Computed values

Task: estimate the DFT (PBE) result for GeC7 (P-43m).
Answer: mean atomic volume 7.2 Å^3/atom

Q: What does DFT (PBEsol) give for Fe3Pb2 (R-3m)?
A: The calculated density is 11.54 g/cm^3, the average nearest-neighbour interatomic distance is 2.585 Å, the lattice parameter a is 5.394 Å, the lattice parameter c is 19.94 Å and the mean Fe-site bond distance (CN = 11) is 2.693 Å.

Task: estimate the DFT (PBE) result for a sheet of In2Se3.
Answer: enthalpy of formation -0.48 eV per atom

Task: estimate the DFT (LDA) result for ordered Zr₀.₅Ti₀.₅I₄ (No. 3).
Answer: mean atomic volume 35.8 Å^3/atom

Q: What does PBE+U give for filled skutterudite EuFe₄Sb₁₂?
A: The enthalpy of formation is -0.18 eV per atom.

Task: estimate the MACE-MPA-0 (machine-learned potential) result for MgZn₅O₆ (No. 8) (+2.4% uniaxial strain along [001]).
Answer: strain energy 2.271 meV per atom and σ (uniaxial, tension positive) 2.491 GPa

Q: What does DFT (PBEsol) give for TaSb2VO10 (Amm2) (+2.25% biaxial strain in the (010) plane) (remark: doubtful: the differences between the cells may be largely numerical noise or rounding)?
A: The electron effective mass is 0.47 m_e.

Q: What does PBE0 give for InVO4 (P-421m) (on the lattice of GaVO4)?
A: The computed lowest direct band-gap energy E_dir is 3.119 eV.

Task: estimate the RPBE result for SnAl₂HfO₆ (No. 123).
Answer: electron effective mass 0.50 m_e

Q: What does revPBE give for AgCu₂Al (No. 216)?
A: The average DOS within approximately ±0.2 eV of the Fermi level is 0.277 states/eV per atom and the average Fermi velocity is 12.27 10⁵ m/s.

Task: estimate the DFT (r2SCAN) result for MgCo₂O₃ (No. 71).
Answer: max. atomic spin moment ms 2.590 Bohr magnetons

Q: What does DFT (PBEsol) give for ZrMoN₂ (No. 187) (-1% biaxial strain in the (0001) plane)?
A: The strain along the (0001) plane normal is 1.091 %.